Calculated properties

## amorphous InGaZnO4, Ga atom (with a share of the trapped electrons; neighbours O at 1.88, 1.89 and 1.91 Å; nearest metal In at 2.79 Å; 3.29 Å from the defect) at interstitial H (charge -1; as a hydroxyl; nearest metals Ga at 2.6 Å, Zn at 2.6 Å, Zn at 2.8 Å, In at 2.9 Å and In at 3.1 Å)
LAK on r2SCAN geometries results
remark: such values missed their lab check; a learned potential made the glass; metals trap two of the electrons, and in HSE06 such forms are almost never as stable as charge +1
nuclear quadrupole coupling constant C_Q of ⁷¹Ga: -19.6 MHz
quadrupolar asymmetry: 0.64

## aqueous reaction in which F⁻ breaks the Ge-Ge bond of the Ge model cluster GeH2(GeH3)-GeH3, 3 further explicit waters, etchant at 1 mol/L, direct path with no adduct
ωB97M-V/C-PCM//B3LYP-D4 results
remark: this method missed its lab check; the change with temperature is unreliable; ωB97M-V's barriers for Ge and SiGe are far above those from measured etch rates
common logarithm of the transition-state theory (TST) rate per bond per second in 1 molar etchant at 80 °C: -10.5

## Ti on the Co site at the Σ11 (113)[1-10] symmetric tilt grain boundary in fluorite CoSi2, substituting on the most open Co site, one solute atom per 0.94 nm²
r2SCAN results
remark: not checked against measurements
ΔE_seg from a substitutional site in bulk CoSi2 (negative = attractive): -0.86 eV

## reaction ScCp2Cl* → ScCp2* + Cl* on Al/Sc-terminated Al3Sc(111)
rev-vdW-DF2 results
remark: this method puts whole depositions too far uphill
reaction energy E_rxn, non-interacting separate adsorbates: -0.01 eV

## the gas-phase reaction InBr3(NH2Me) → InBr3 + MeNH2
ωB97M-V//PBE0-D3(BJ) results
remark: this method missed its lab check
enthalpy of bond dissociation at 298 K: 128.1 kJ/mol
free energy change ΔG for the reaction at 298 K, 1 bar: 83 kJ/mol
free energy change ΔG for the reaction at 500 K, 1 bar: 51 kJ/mol
free energy change ΔG for the reaction at 700 K, 1 bar: 19 kJ/mol

## hcp Ru(0001) / 4 atomic planes of fcc Al(111) / hcp Ru(0001) junction, listed from the bottom up, strained by up to 2.8%, close-packed rows parallel
RPBE results
remark: the same calculation in r2SCAN missed its lab check; an idealized interface
interfacial adhesion energy between the Al and the upper Ru: 4.09 J m⁻²

## ZnO (P63mc) at a doping level of 1.2×10²¹ cm⁻³ (2.78% substitution of Zn by Y), periodic array of neutral dopants, at the undoped r2SCAN lattice, no spin-orbit coupling
TASK on r2SCAN geometries results
remark: the same calculation in HSE06 missed its lab check
optical effective mass along the c axis (undoped host, rigid bands, same electron concentration): 0.447 m0
m_opt,⊥c (undoped host, RBA, matched electron concentration): 0.467 m0

## silicon–chlorine bond cleavage in SiCl3-Cl by HF under aqueous conditions, 3 further explicit waters, etchant at 1 mol/L, associative path
r2SCAN-D4/SMD//B3LYP-D4 results
remark: this method missed its lab check; the change with temperature is unreliable
common logarithm of the transition-state theory (TST) rate per bond per second in 1 molar etchant at 80 °C: 3.4

## monoclinic ZrO2, Er-for-Zr substitution (Er_Zr)
DD-RSH-CAM results
remark: this charge state isn't settled
Er–O nearest-neighbour bond length for charge +3: 2.12 Å
Er off-site displacement, q = +3: 0.51 Å
Er–O nearest-neighbour bond length for charge +2: 2.18 Å
Er off-site displacement, q = +2: 0.17 Å
Er–O nearest-neighbour bond length for charge +1: 2.18 Å
Er off-site displacement, q = +1: 0.21 Å

## Sn-doped 3C-SiC (F-43m, 4.5×10²⁰ cm⁻³, 0.926% of C sites substituted), periodic array of neutral dopants, at the undoped r2SCAN lattice, no spin-orbit coupling
LAK on r2SCAN geometries results
remark: not checked against measurements
host-band free-carrier density normalised to the dopant density: 0.00

## Al8Mo3 (C2/m), interstitial Cl, cell with β = 101°
RPBE + defect scattering theory results
remark: not checked against measurements; only the initial slope, as a whole at.% may add far less; may not be converged with the cell's size
isotropic average of the dilute-limit defect resistivity per at.%: 14600 μΩ cm per at.%

## an O vacancy near the interface of amorphous Al2O3 on amorphous InGa3Zn2O8, 1.7 Å into the amorphous InGa3Zn2O8 from interface 2, total charge 0, reaction: the O vacancy + H2 → 2 H on its cations
r2SCAN results
remark: one path at one site in one model; not checked against measurements
reaction energy ΔEr (EFS − EIS): -0.12 eV

## isolated neutral Se–Lu atom pair, lowest electronic state found, relative to the separate atoms
scalar-relativistic CCSD(T) results
remark: not checked against measurements
energy relative to the separated atoms at R = 0.35 Å: 8348.7 eV
energy relative to the separated atoms at R = 0.6 Å: 1522.7 eV
energy relative to the separated atoms at R = 0.7 Å: 837.7 eV
energy relative to the separated atoms at R = 0.8 Å: 492.0 eV
energy relative to the separated atoms at R = 0.9 Å: 303.6 eV
energy relative to the separated atoms at R = 1 Å: 191.6 eV

## bare TiN (100) substrate, surface N atom (bonded to 5 Ti, and to Hf of the adsorbate; level with the adsorbate-free surface's top heavy atom) beside intact adsorbed HfF4, coverage 0.86 per nm²
r2SCAN+rVV10 results
minimum N–Ti bond length: 2.13 Å
maximum bond distance r_max(N–Ti): 2.25 Å
d(N–Hf_ads): 1.96 Å

## fragmentation of an isolated BCl2(PH3) molecule into BCl2⁻ and PH3 upon electron attachment
CCSD(T)//ωB97X-D3(BJ) results
remark: not checked against measurements
thermodynamic threshold (T = 0 K): -0.64 eV

## O-site N in amorphous In-Zn mixed oxide ([In]:[Zn] = 1:5), charge 0, with N bonded to Zn at 1.94 Å, Zn at 1.98 Å, Zn at 2.02 Å, Zn at 2.02 Å
r2SCAN results
remark: a learned potential made the glass
AIM charge q(N) of that atom: -1.23 e

## α-cristobalite-type SiO2(101) with 4.9 CH3/nm² attached to surface silicon atoms, Cl atom (bonded to Si of the surface) of reacted Cl2 (split into CH3Cl (with CH3 from the slab, with no bond to the surface) and Cl (on Si)), coverage 0.61 per nm²
PBEsol ΔSCF on r2SCAN+rVV10 geometries results
remark: its lab check passed, but had no case like this; other products may be lower
Cl 2p3/2 core-level binding energy (CLBE, from the surface's pre-adsorption vacuum level, aligned to one measured peak): 204.86 eV

## supported cluster of 2 rhodium atoms on bare β-Mo2N(001), lowest heaped or upright form
PBEsol results
minimum intra-cluster Rh-Rh bond length: 2.25 Å
shortest bond length to surface Mo: 2.58 Å
net atomic charge summed over the cluster, Bader method: -0.64 e
total Hirshfeld spin moment of the cluster: 1.4 μ_B
E_adh, frozen free-cluster reference (positive = bound): 5.19 eV

## amorphous 1:1:4 indium-gallium-zinc oxide, Zn atom (bonded to 4 O; 3.59 Å from the defect) at an O vacancy holding two H (charge 0; as two H on metals; the missing O was bonded to 4 Zn; nearest metals Zn at 1.9 Å, Zn at 2.0 Å, Zn at 2.1 Å, Zn at 2.1 Å and Zn at 3.7 Å)
r2SCAN results
remark: not checked against measurements; a learned potential made the glass; includes a lasting rearrangement of the glass; with the core hole its sign may differ
initial-state ΔBE(Zn 1s) vs. the Zn mean in the defect-free film: 0.20 eV
initial-state Zn 1s core-level binding energy shift relative to the same atom in the defect-free structure: -0.32 eV

## rock salt Ga0.75Sc0.25N with La on 2.08% of the cation sites, stress-free, one quasi-random Ga35Sc12LaN48 cell
r2SCAN+rVV10 results
remark: this method missed its lab check
energy difference from the wurtzite phase, E − E_wurtzite: 485.1 meV per formula unit

## amorphous In-Ga-Zn oxide (In:Ga:Zn = 3:1:2), In atom (bonded to 6 O at 2.04 to 2.29 Å), defect-free, quenched sample 7
r2SCAN with semicore states results
remark: such values missed their lab check, which had only other elements; a learned potential made the glass
¹¹⁵In NMR quadrupolar coupling parameter C_Q: -278 MHz

## non-crystalline In-Zn oxide of metal composition In:Zn = 2:1, In atom (neighbours O at 2.04, 2.11, 2.21 and 2.36 Å; H at 1.82 Å; nearest metal Zn at 3.10 Å; 1.82 Å from the defect) at interstitial H (charge -1; as H on metal; nearest metals In at 1.8 Å, In at 2.1 Å, In at 2.7 Å, Zn at 3.1 Å and Zn at 3.4 Å)
r2SCAN results
remark: not checked against measurements; a learned potential made the glass; usually not the lowest form at this charge; without the cell's charged background, about 0.2 eV higher per unit of positive charge; with the core hole its sign may differ
initial-state ΔBE(In 1s) vs. the In mean in the defect-free film: 0.45 eV
initial-state In 1s core-level binding energy shift relative to the same atom in the defect-free structure: 0.03 eV

## c-[C(CH(CH3)2)CH2CH2CH(CH3)CHCH]* → c-[C(CH(CH3)2)CH2CH2C(CH3)CHCH]* + H* on Ru(10-11)
optB88-vdW//rev-vdW-DF2 results
remark: the same calculation in rev-vdW-DF2 missed its lab check
activation barrier relative to the adsorbed reactant: 0.17 eV

## reaction 5 Al(CH3CH(CH2)CH3)3(g) + 2 Ni(CH2CHCH2)2(g) → Ni2Al3(s) + 2 Al(CH3CH(CH2)CH3)2(CH2CHCH2)(g) + 11 CH3C(CH2)CH3(g) + 2 CH3CCH(g) + 13/2 H2(g)
r2SCAN+rVV10//rev-vdW-DF2 results
remark: this method missed its lab check, putting depositions too far uphill
ΔE_rxn (electronic): 7.10 eV
ΔG at 200 °C with each gas at 1 bar: -4.92 eV
ΔG at 300 °C with each gas at 1 bar: -7.05 eV
ΔG at 400 °C with each gas at 1 bar: -9.19 eV

## the gas-phase reaction Si(OCH3)3(CH2CH2CH3) + HOSiH2OSiH2OH → Si(OCH3)2(CH2CH2CH3)(OSiH2OSiH2OH) + CH3OH, path: proton relay through the neighboring OH; second reactant: a molecular model of a pair of neighbouring silanols; surface modeled: silica
PBE0-D3(BJ)//ωB97X-D3(BJ) results
remark: not checked against measurements; the direct proton transfer may be lower
activation enthalpy ΔH‡ at 298 K for the singlet pathway from isolated reactants: 60.4 kJ/mol

## isolated neutral Ar–Sc atom pair, lowest electronic state found, relative to the separate atoms
scalar-relativistic MP2 results
remark: not checked against measurements
energy relative to the separated atoms at R = 1.1 Å: 62.31 eV
energy relative to the separated atoms at R = 1.2 Å: 43.68 eV
energy relative to the separated atoms at R = 1.3 Å: 30.78 eV
energy relative to the separated atoms at R = 1.4 Å: 21.81 eV
energy relative to the separated atoms at R = 1.5 Å: 15.57 eV
energy relative to the separated atoms at R = 1.6 Å: 10.88 eV

## a free-standing (100) film of 6 cation layers cut from polar orthorhombic (Pca21) Hf0.5Zr0.5O2, polar axis c, Hf and Zr in alternate planes, with 1 HF taken up on each face per 26 Å² cell
r2SCAN on r2SCAN+rVV10 geometries results
remark: not checked against measurements
surface energy per unit area (mean of both faces, relative to the crystal and free HF at 0 K): 0.09 J m⁻²
E_rel w.r.t. monoclinic P21/c bulk and HF(g) at 0 K: 77.9 meV per cation
polymorph energy of the bulk from which the slab was cut, measured from the monoclinic (P21/c) bulk: 54.6 meV per cation
energy of adsorption on the initially bare film, per HF (negative when energetically favoured): -2.410 eV

## gaseous Ir(NMe2), name: (dimethylamido)iridium
r2SCAN-D4//ωB97X-D3(BJ) results
remark: not checked against measurements; a ground state's spin is unsure
adiabatic ionisation energy: 7.22 eV

## complex between the products CH3NHCH2 and Si(OH)(OSiH3)3 of the gas-phase reaction of HN(CH3)2 with Si(O)(OSiH3)3, doublet; second reactant: a molecular model of a non-bridging oxygen, which is an Si-O radical; surface modeled: silica
ωB97X-D3(BJ) results
entropy difference ΔS vs. free reactants (298 K, 1 bar): -179.6 J/(mol K)
sum of Hirshfeld atomic charges Σq over the fragment from reactant 1: 0.26 e
α minus β electron population on the first reactant's atoms: 0.95

## amorphous 3:2:1 indium-gallium-zinc oxide, O atom (bonded to 2 In, 1 Ga and 1 Zn; 2.60 Å from the defect) at an O vacancy holding one H (charge -1; as H on metal; the missing O was bonded to 3 In and 1 Ga; nearest metals Ga at 1.6 Å, In at 1.7 Å, In at 2.3 Å, In at 2.5 Å and Ga at 3.7 Å)
r2SCAN results
remark: not checked against measurements; a learned potential made the glass; it may ionize in a larger cell; metals trap two of the electrons, and in HSE06 such forms are almost never as stable as charge +1; without the cell's charged background, about 0.2 eV higher per unit of positive charge; with the core hole its sign may differ
initial-state ΔBE(O 1s) vs. the O mean in the defect-free film: 0.03 eV
initial-state O 1s core-level binding energy shift relative to the same atom in the defect-free structure: -0.36 eV

## single gas-phase pair of neutral Cl atoms, lowest electronic state found, head-on collision, by centre-of-mass energy
scalar-relativistic LDA results
remark: not checked against measurements
distance of closest approach at 1000 eV: 0.4385 Å
distance of closest approach at 3000 eV: 0.2777 Å

## the gas-phase dissociative ionization e⁻ + CH2FCN → CH2CN + F⁺ + 2 e⁻, parent molecule: fluoroacetonitrile
r2SCAN-D4//ωB97X-D3(BJ) results
thermodynamic threshold (T = 0 K): 21.46 eV